{"compound": "hexagonal Zr₂AlN", "space_group": "P6₃/mmc", "method": "GGA-PBE", "electronic DOS in a window of about ±0.2 eV centered on the Fermi energy [states/eV per atom]": 0.390}
{"compound": "SiO2", "space_group": "C2/c", "system": "-0.75% uniaxial strain along [100]", "method": "r²SCAN", "a-axis lattice constant [Å]": 8.866, "lattice parameter b [Å]": 4.867, "cell length c [Å]": 8.715, "density [g/cm^3]": 2.301, "mean distance to the closest neighbouring atom [Å]": 1.607, "shortest O–neighbor distance in the first coordination shell [Å]": 1.602, "experimental value": "unstrained SiO2 (phase not stated): density = 2.65 g/cm³ (crystalline)"}
{"compound": "Sr2CuO4", "space_group": "I4/mmm", "system": "+1.5% uniaxial strain along [001]", "method": "LDA", "mean atomic volume [A^3/atom]": 12.5}
{"compound": "Al2TeSe", "space_group": "R3m", "method": "HSE03", "calculated electronic band gap [eV]": 1.43}